According to AMSET (on r2SCAN's bands), Ce1 Li8 O6 [R-3] has a photodiode electron mobility μ$_n$ of 0.0 cm² V⁻¹ s⁻¹ and a hole mobility in the photodiode of 3.4 cm² V⁻¹ s⁻¹.
According to a device simulation on DFT inputs, brownmillerite Ca$_2$Al$_2$O$_5$ (wavelength: 193, thickness: 2000, diameter: 80, bias: 5, gap: HSE06, bands: semilocal, electron mobility: 18) (remark: with an input set by hand) has a photodiode electron mobility μ$_n$ of 18.0 cm² V⁻¹ s⁻¹.
At the AMSET (on r2SCAN's bands) level, Al1 N2 Y1 [Pna2$_1$] shows a photodiode electron mobility μ$_n$ of 49.8 cm² V⁻¹ s⁻¹ and a hole mobility in the photodiode of 28.6 cm² V⁻¹ s⁻¹.
At the AMSET (on r2SCAN's bands) level, double perovskite Ba2MgWO6 [Fm-3m] shows a photodiode electron mobility μ$_n$ of 16.1 cm² V⁻¹ s⁻¹ and a hole mobility in the photodiode of 5.9 cm² V⁻¹ s⁻¹.